Calculated properties

formula, space group, case, functional, remark, result
formation of TiF* and an adsorbed fluorine atom from TiF₂* on silicon-terminated C49-type TiSi₂(021) (Miller indices for a < c < b), -, -, harmonic transition-state theory on RPBE//rev-vdW-DF2, the surface itself rearranges, log10 of the forward rate constant in s⁻¹ (200 °C) 9.3; log10 of the forward rate constant in s⁻¹ (300 °C) 10.0; log10 of the forward rate constant in s⁻¹ (400 °C) 10.5
amorphous In-Ga oxide (In:Ga = 1:1), -, "In atom (bonded to 6 O at 2.10 to 2.31 Å), defect-free, quenched sample 2", HSE06 on r2SCAN geometries, "such values missed their lab check, which had only other elements; a learned potential made the glass", quadrupole coupling C_Q of ¹¹⁵In 221 MHz
α-cristobalite SiO₂(101) surface with 4.9 single silanol groups per nm², -, "Al atom (in C2H7AlN; bonded to N and C, and to 2 O of the surface) of the adsorbed product of the step O-AlEt2* + NH3 → O-AlEt(NH2)* + C2H6 (earlier: AlEt3 monomer binds at O-H and loses Et as C2H6), coverage 0.61 per nm²", r2SCAN on r2SCAN+rVV10 geometries, the product may have lower forms, "Bader charge of Al (ground state) 2.40 e; Bader charge of Al (with the core hole, counting its charge) 2.69 e; adsorbate's gain of Bader electrons with the core hole (which overstates the charge transfer) 0.25"
*CH₃C(O)₂CHC(CH₃)O → *CH₃C(O)₂CHC(CH₂)O + *H over Ru(101̄1), -, -, harmonic transition-state theory on RPBE//rev-vdW-DF2, -, "log10 of the forward rate constant in s⁻¹ (200 °C) 10.4; log10 of the forward rate constant in s⁻¹ (300 °C) 10.9; log10 of the forward rate constant in s⁻¹ (400 °C) 11.2; log10 of the backward rate constant in s⁻¹ (300 °C, per site at unit coverages) 6.1"
cubic Rh, Fm3̄m, Vac_{Rh}, PBEsol, this method missed its lab check, change in formation energy at a hydrostatic volume change of -1.5% -141 meV; change in formation energy at a hydrostatic volume change of +1.5% 125 meV; change in formation energy at -2% biaxial strain in the (111) plane -337 meV; change in formation energy at +2% biaxial strain in the (111) plane 193 meV; change in formation energy at -1% strain under uniaxial stress along [100] -42 meV; change in formation energy at +1% strain under uniaxial stress along [100] 28 meV
the reaction AlHCl2* → AlCl2* + H* on Al-terminated γ-TiAl(110), -, -, harmonic transition-state theory on RPBE//rev-vdW-DF2, -, "log10 of the forward rate constant in s⁻¹ (200 °C) 11.5; log10 of the forward rate constant in s⁻¹ (300 °C) 11.8; log10 of the forward rate constant in s⁻¹ (400 °C) 12.0; log10 of the backward rate constant in s⁻¹ (300 °C, per site at unit coverages) 7.9; log10 of the reaction probability per collision from the gas (300 °C) 0.0"
amorphous In-Ga-O with In:Ga = 2:1, -, "In atom (neighbours O at 2.08, 2.10, 2.16, 2.32 and 2.33 Å; nearest metal In at 3.21 Å; 2.06 Å from the defect) at an O vacancy (charge +1; the missing O was bonded to 3 In; nearest metals In at 1.9 Å, In at 2.1 Å, In at 2.3 Å, In at 3.4 Å and In at 3.4 Å)", r2SCAN, a learned potential made the glass; this form is never the stable one in HSE06, net s spin on the atom (in its PAW sphere) 0.022 electrons; net p spin on the atom (in its PAW sphere) 0.020 electrons; net d spin on the atom (in its PAW sphere) 0.012 electrons
rocksalt-structured Zn₀.₆₇Mg₀.₃₃O with substitutional Be at a cation fraction of 8.33%, -, "stress-free, one quasi-random Zn28Mg16Be4O48 cell", r2SCAN, the same calculation in r2SCAN+rVV10 missed its lab check, energy relative to the wurtzite phase 113.3 meV per formula unit
cubic GaAs, -, "Cuᵢ, in its lowest form at each charge", HSE06, -, "isotropic principal value of the elastic dipole (positive if it expands the crystal) (charge +1, Fermi level at the valence band top) 4.5 eV"
diamond cubic Si, -, "As_{Si}-C_{Si} associate, net spin 0 μB at charge +1 and 1 μB at charge 0", HSE06, the pair isn't bound at some charges, transition level above valence band (+1/0) 0.66 eV; transition level below conduction band (+1/0) 0.48 eV
free-standing (111) slab of polar orthorhombic (Pca21) ZrO₂ with 5 cation layers, -, "polar axis c, with 5 H2O taken up on each face per 46 Å² cell", r2SCAN+rVV10, not checked against measurements, mean Bader charge of H2O bound to 1 cation (at the polarization's positive face) -0.02 e
"free-standing Hf₀.₅Zr₀.₅O₂ slab (parent phase: tetragonal P42/nmc, orientation: (101), cation layers: 6)", -, "indexed on a 3.6 × 3.6 × 5.2 Å cell, Hf and Zr in alternate planes, bare, doped with 1 La for Hf and 1 interstitial H per 45 Å² cell, dopants in the outermost cation layer", r2SCAN+rVV10, not checked against measurements; the k-mesh can miss a band edge, ionisation energy (face near the dopants) 5.90 eV; ionisation energy (far face) 7.15 eV; electron affinity (face near the dopants) 1.57 eV; electron affinity (far face) 2.81 eV; calculated band gap (counting any surface states) 4.33 eV